How well do first-principles methods describe Pu2C3-type Gd2C3?

### Density
| source | value | notes |
|---|---|---|
| r2SCAN meta-GGA | 8.02 g/cm³ | calculated |
| measured | 8.02 g/cm³ | - |
| measured | 8.024 g/cm³ | X-ray |

### Lattice constant a
| source | value | notes |
|---|---|---|
| DFT (PBEsol) | 8.223 Å | calculated |
| measured | 8.322 Å | body-centred cubic |
| measured | 8.322 Å | Pu2C3 type, cubic |